DFT results

RuCr2P (space group I-42m, no. 121) | DFT (PBE) | magnetic moment: 0.0 μB/atom
TlKBr4 (space group I4_1/a, no. 88) | DFT (PBE) | density: 3.95 g/cm³ | energy above competing phases: 12 meV/atom | cohesive energy: 2.34 eV/atom
CuK3C4 (space group Ibam, no. 72) | r2SCAN meta-GGA | density: 2.00 g/cm³ | energy above competing phases: 205 meV/atom | cohesive energy: 4.44 eV/atom
Ta3Re2Ir (space group P-3m1) | DFT (PBE) (remark: metallic, and in good metals electrons carry most of the heat) | Debye mean of the sound speeds: 2.42 km/s | highest sound speed in any direction: 4.85 km/s | lowest sound speed in any direction: 1.71 km/s | acoustic impedance of a polycrystal: 85.6 MRayl | least lattice thermal conductivity at 300 K by Cahill's model: 0.71 W/(m K)